Simulation summary

Ta₃Cr₂ in R-3m, no. 166 by HSE06 hybrid DFT → calculated band-gap energy 0.00 eV